Calculated properties

1. La₅NS₄ in #12: HSE density of states N(E) averaged over approximately EF ± 0.4 eV 0.345 states/eV per atom
2. RuSn₂ in #140, Pd_Ru defect, 1/8 substitution: GGA-PBEsol density of states N(E) averaged over approximately EF ± 0.4 eV 0.581 states/eV per atom
3. Hf₄AuZn₃ in #25: GGA-PBEsol density of states N(E) averaged over approximately EF ± 0.4 eV 0.879 states/eV per atom
4. hcp Ni in #194, Al_Ni defect, 1/36 substitution: r²SCAN+rVV10 density of states N(E) averaged over approximately EF ± 0.4 eV 1.368 states/eV per atom, spin polarization around the Fermi energy -75.56 %, maximum site-projected spin moment 0.737 μ_B
5. La₅Pd₂Ga in #69, V_Ga⁰ defect, 32-site supercell: HSE (remark: doubtful: the average over energy may be far from the value at the Fermi level itself, and can even change the other way) density of states N(E) averaged over approximately EF ± 0.4 eV 0.859 states/eV per atom
6. MgY₂Pd₃Al₄ in #115: vdW-DF-cx density of states N(E) averaged over approximately EF ± 0.4 eV 0.592 states/eV per atom
7. BaMg₁₁Zn in #12: r²SCAN density of states N(E) averaged over approximately EF ± 0.4 eV 0.425 states/eV per atom
8. Ba₂IrO₄ in #139, Sc_Ir defect, 1/5 substitution: GGA-PBEsol density of states N(E) averaged over approximately EF ± 0.4 eV 0.406 states/eV per atom
9. BaCu₂Si in #59: MS0 density of states N(E) averaged over approximately EF ± 0.4 eV 0.374 states/eV per atom
10. TiPd12Sn3 in P4/mmm, neutral Sn-on-Pd antisite (site 5 of 5), 32-atom cell: GGA-PBEsol density of states N(E) averaged over approximately EF ± 0.4 eV 0.387 states/eV per atom
11. CaScSb in #129, Xeᵢ⁰ defect, 24-site supercell: SCAN density of states N(E) averaged over approximately EF ± 0.4 eV 0.796 states/eV per atom
12. SrRuIr₂Ga₄ in #166: GGA-PBEsol density of states N(E) averaged over approximately EF ± 0.4 eV 0.401 states/eV per atom
13. InAlTe3 in R3m, Hg substituting for Al, 1 in 7: HSE12 (remark: doubtful: the result may have an error that comes from the set-up or the analysis) density of states N(E) averaged over approximately EF ± 0.4 eV 0.314 states/eV per atom
14. Nb₄BSi in #124, W_Nb defect, 1/16 substitution: HISS (remark: doubtful: the cells may differ in a second way, such as a distortion that only some of them made, so their differences needn't come from the stated change) density of states N(E) averaged over approximately EF ± 0.4 eV 0.330 states/eV per atom
15. Ti₂Zn₅Sn in #55: r²SCAN+rVV10 density of states N(E) averaged over approximately EF ± 0.4 eV 0.395 states/eV per atom
16. Ti₂InN MAX phase: GGA-PBEsol density of states N(E) averaged over approximately EF ± 0.4 eV 0.523 states/eV per atom
17. MoIr3 in P63/mmc, Y substituting for Mo, 1 in 6: r²SCAN density of states N(E) averaged over approximately EF ± 0.4 eV 0.527 states/eV per atom
18. Hf₂Nb₂CN₂ in #5: r²SCAN density of states N(E) averaged over approximately EF ± 0.4 eV 0.396 states/eV per atom
19. Zr₂IrCo in #63: BEEF-vdW density of states N(E) averaged over approximately EF ± 0.4 eV 0.651 states/eV per atom
20. Mg₅In in #12, Ca_Mg defect (site 3 of 3), 1/45 substitution: GGA-PBEsol (remark: doubtful) density of states N(E) averaged over approximately EF ± 0.4 eV 0.407 states/eV per atom
21. Mg₂Rh₃In in #65, V_In⁰ defect, 54-site supercell: HISS density of states N(E) averaged over approximately EF ± 0.4 eV 0.347 states/eV per atom
22. ThRh₂B₂C in #139, Ga_B defect, 1/10 substitution: r²SCAN density of states N(E) averaged over approximately EF ± 0.4 eV 0.218 states/eV per atom
23. W, Bi_W defect, 1/32 substitution: HSE density of states N(E) averaged over approximately EF ± 0.4 eV 0.344 states/eV per atom
24. Sr₂SnGe₂ in #127, Srᵢ⁰ defect, 30-site supercell: GGA-PBEsol (remark: doubtful: the cell's symmetry or starting geometry may have kept it from a lower structure) density of states N(E) averaged over approximately EF ± 0.4 eV 0.387 states/eV per atom
25. D022 TiAl3 in I4/mmm, Ag substituting for Ti, 1 in 16: GGA-PBEsol density of states N(E) averaged over approximately EF ± 0.4 eV 0.442 states/eV per atom
26. Hf₆TiN₇ in #148: HSE (remark: doubtful) density of states N(E) averaged over approximately EF ± 0.4 eV 0.291 states/eV per atom
27. Nb₂Co₁₂P₇ in #174, V_P⁰ defect (next to 7 Co and 2 Nb), 42-site supercell: r²SCAN density of states N(E) averaged over approximately EF ± 0.4 eV 0.533 states/eV per atom, spin polarization around the Fermi energy -3.63 %, net spin magnetisation per cell 18.2 μ_B, maximum site-projected spin moment 1.323 μ_B
28. Ca₃Ni₈In in #160, V_Ni⁰ defect (site 1 of 4), 36-site supercell: r²SCAN density of states N(E) averaged over approximately EF ± 0.4 eV 0.841 states/eV per atom
29. HfZrTi2Si8 in Pm, Ag substituting for Ti (site 1 of 2), 1 in 4: GGA-PBEsol density of states N(E) averaged over approximately EF ± 0.4 eV 0.274 states/eV per atom
30. Ta₁₃Nb₃ in #38, V_Ta⁰ defect (site 3 of 7), 32-site supercell: GGA-PBEsol (remark: doubtful) density of states N(E) averaged over approximately EF ± 0.4 eV 1.212 states/eV per atom
31. Zr₂Pt₉Sn in #123, V_Pt⁰ defect (site 2 of 4), 24-site supercell: r²SCAN density of states N(E) averaged over approximately EF ± 0.4 eV 0.225 states/eV per atom
32. A15 V₃Pd, Fe_Pd defect, doped with 25% iron: LDA density of states N(E) averaged over approximately EF ± 0.4 eV 1.189 states/eV per atom